With r²SCAN, we obtain for tetragonal LaPdAl2Ge (I4mm, #107) an electrons per atom (filled shells, La 5d) of 2.2, a band centre from the Fermi level (filled shells, La 5d) of -2.57 eV, an electrons per atom (filled shells, La 4f) of 0.2, a band centre from the Fermi level (filled shells, La 4f) of -1.93 eV, an electrons per atom (filled shells, Pd 4d) of 9.3 and a band centre from the Fermi level (filled shells, Pd 4d) of -4.10 eV.